DFT results

r2SCAN+rVV10 gives a shorted capacitor of polar (Pca21) ZrO2 (001) between Ti-ended TiB2(0001) electrodes (8 cation planes thick, AlB2-type TiB2 strained to fit the film, abrupt single-domain model, polarization counted from cubic fluorite) (remark: not checked against measurements) a principal strain ε_min of the electrode constrained to the film lattice (negative if compressive) of 0.4 % and a highest eigenvalue of the in-plane strain tensor of the electrode matched to the film (tension positive) of 0.6 %.
r2SCAN+rVV10 gives FE Hf₀.₅Zr₀.₅O₂(111) (Pca2_1) between (111)-oriented rhodium plates with no voltage across them (ferroelectric: ordered alloy, 10 cation layers, single domain, electrodes: FCC Rh strained to the ferroelectric, interfaces: abrupt, polarization reference: cubic fluorite) (remark: not checked against measurements) a principal strain ε_min of the electrode constrained to the film lattice (negative if compressive) of 0.5 % and a highest eigenvalue of the in-plane strain tensor of the electrode matched to the film (tension positive) of 3.2 %.